{"formula": "C3H3CsN2O3S", "sg": "P21/c", "xc": "HSE06", "calculated min. direct gap [eV]": 5.94, "calculated band gap with SOC [eV]": 5.91}
{"formula": "Cu3Fe4O24V6", "sg": "P1", "xc": "HSE06", "calculated min. direct gap [eV]": 3.36}
{"formula": "Sr7Ir4O19", "sg": "P-1", "xc": "HSE06", "calculated min. direct gap [eV]": 1.92}
{"formula": "N2STe2Y4", "sg": "C2/m", "xc": "HSE06", "calculated min. direct gap [eV]": 1.11, "calculated band gap with SOC [eV]": 0.99, "calculated minimum vertical band gap in the presence of SOC [eV]": 1.07}
{"formula": "CsLiPbSe2", "sg": "C2/m", "xc": "HSE06", "calculated min. direct gap [eV]": 2.28, "calculated band gap with SOC [eV]": 1.95, "calculated minimum vertical band gap in the presence of SOC [eV]": 2.05}
{"formula": "O12P4W", "sg": "C2/m", "xc": "HSE06", "calculated min. direct gap [eV]": 2.16}
{"formula": "C8H5BrCl3N3", "sg": "P21/m", "xc": "HSE06", "calculated min. direct gap [eV]": 3.25, "calculated band gap with SOC [eV]": 3.18}
{"formula": "Cu2O24P6TeV3", "sg": "P1", "xc": "HSE06", "calculated min. direct gap [eV]": 1.46, "calculated band gap with SOC [eV]": 1.46}
{"formula": "Cu2F6Rh", "sg": "Pnnm", "xc": "HSE06", "calculated min. direct gap [eV]": 0.18}
{"formula": "anhydrous calcium sulfate", "sg": "Pmn21", "xc": "HSE06", "calculated min. direct gap [eV]": 8.33, "calculated band gap with SOC [eV]": 7.90}
{"formula": "RbPbSbBr6", "sg": "P312", "xc": "HSE06", "calculated min. direct gap [eV]": 3.39, "calculated band gap with SOC [eV]": 3.06, "calculated minimum vertical band gap in the presence of SOC [eV]": 3.06}
{"formula": "FrGdTe4", "sg": "P4/nbm", "xc": "HSE06", "calculated min. direct gap [eV]": 0.90}